Computed values

Compound  Space group  System  Theory  Remark  Result
CsNa2NbO4  I-42m  -  DD-RSH-CAM  -  calculated E_g 7.5 eV
Hf₉Ni₁₁  I4/m, #87  at 4 GPa  HSE06  -  volume 15 Å^3/atom
Zr₅Bi  Cmmm, #65  -  BEEF-vdW  doubtful: it includes the strain energy of another functional's geometry  formation energy from the elements -0.1 eV atom⁻¹
ScNb₃Co₈  R3m, #160  -  HSE06  doubtful: it includes the strain energy of another functional's geometry  formation energy from the elements 0.4 eV atom⁻¹
FeRh₇  I4/mmm, #139  -  HSEsol  -  magnetization M 0.6 μB/atom
CS₂ (carbon bisulfide)  P4₂/mnm, #136  +2.25% biaxial strain in the (001) plane, other dimensions held  r2SCAN+D3(BJ)  -  E_strained − E_unstrained 0.819 meV atom⁻¹; half-trace of the in-plane stress tensor (compression negative) 0.202 GPa
ScZr₂Ag₃Al₃  Amm2, #38  -  r2SCAN  -  volume 19 Å^3/atom
Au6Sn2Bi3Sb  Amm2  -1.6% uniaxial strain along [001]  HSE06  -  electronic density of states near the Fermi level (within about 0.4 eV) 0.372 states/eV per atom; E_strained − E_unstrained 2.062 meV atom⁻¹; longitudinal stress in uniaxial tension (+) or compression (−) -1.651 GPa